Formula  System  Theory  Remark  Distance of the departing oxygen atom from the attacked strontium atom [Å]  Sr···O separation of the attacked centre and the guest molecule's O [Å]  Internuclear distance r from the transferred H to the O of the attacking molecule [Å]  Distance between the leaving-group oxygen and the transferring hydrogen [Å]
SrTiO3 in non-crystalline form  reaction Sr-O + H2O → Sr-OH + H-O of one molecule with one Sr-O bond, at one 2.65 Å bond picked as typical, with the attacked Sr bonded to 7 O, and the leaving O to 1 Ti and 3 Sr at angles of 101°, 116° and 125° to the bond, in the product  r²SCAN+rVV10  a learned potential made the glass; other bonds change too  5.20  2.67  3.37  0.97